Calculated properties

- orthorhombic Rb3NaTa4O12 [Amm2], spin-paired calculation: r2SCAN atomic volume 13 Å³ per atom
- orthorhombic NaNb3B8 [Fmmm]: r2SCAN crystal density 5.77 g/cc, cohesive energy 6.40 eV/atom, N(EF) 0.14 per eV per atom
- orthorhombic KMoO2N [Pbcm]: r2SCAN+rVV10 calculated E_gap 2.5 eV
- rhombohedral RbAuF2 [R-3m]: r2SCAN, of the electrons alone, at long wavelengths refractive index (RI) 1.541, n_max − n_min 0.022